Al4NiCuRh6 (space group I4/mmm) by rev-vdW-DF2 (remark: doubtful: it includes the strain energy of another functional's geometry) → enthalpy of formation -0.7 eV per atom
Li2CdSiSeTe3 (space group Cm) by DFT-r2SCAN → enthalpy of formation -0.7 eV per atom
SnZr2S6 (space group C2/m) by r2SCAN+rVV10 → enthalpy of formation -1.4 eV per atom
SnGe3Si6 (space group Imm2) by PET-MAD-S 1.6 (machine-learned potential) → enthalpy of formation 0.0 eV per atom
Mg2KRbSb2 (space group P4mm) by PBEsol+D3(BJ) → enthalpy of formation -0.6 eV per atom
Pd2V2C (space group R-3m) by r2SCAN+D3(BJ)-ATM → enthalpy of formation -0.4 eV per atom
AgYTe2 (space group P-3m1) by SCAN → enthalpy of formation -1.0 eV per atom
BiZnAgO4 (space group I-4) by MACE-MPA-0 (machine-learned potential) (remark: doubtful: it relaxed to a cell whose proportions differ from the given one's by over 8%) → enthalpy of formation -0.8 eV per atom
LaIrZn (space group P-6m2) by LAK → enthalpy of formation -0.7 eV per atom
tricopper phosphide (space group P6322) by DFT-PBEsol → enthalpy of formation 0.1 eV per atom; vs lab value: Cu3P (P63cm): formation enthalpy -129 kJ/mol (298 K, relative to white phosphorus)
Mn2Fe3 (space group Fmmm) by DFT-PBEsol → enthalpy of formation 0.0 eV per atom
Zn4AgHf (space group P4/mmm) by DFT-HSE06 (remark: doubtful: it includes the strain energy of another functional's geometry) → enthalpy of formation -0.1 eV per atom
Sr2CdSe3 (space group Immm) by r2SCAN+D3(BJ) → enthalpy of formation -1.8 eV per atom
MgCd3S4 (space group P-4m2) by PET-MAD-S 1.6 (machine-learned potential) → enthalpy of formation -1.0 eV per atom
RbMg4P2Bi (space group P4/mmm) by WC (remark: doubtful: it includes the strain energy of another functional's geometry) → enthalpy of formation -0.5 eV per atom
Y5N4 (space group R-3m) by vdW-DF3-opt2 → enthalpy of formation -1.8 eV per atom